Ni$_{7}$AlP$_{2}$ (I4/mmm) was studied in DFT (r2SCAN), where its electron occupation of the 3d subshell per nickel atom equals 8.9, its occupied Ni 3d band center relative to the Fermi level equals -2.36 eV, its electron occupation of the 3p subshell per aluminum atom equals 2.5, its occupied Al 3p band center relative to the Fermi level equals -4.15 eV, its electron occupation of the 3p subshell per phosphorus atom equals 3.9 and its occupied P 3p band center relative to the Fermi level equals -5.86 eV.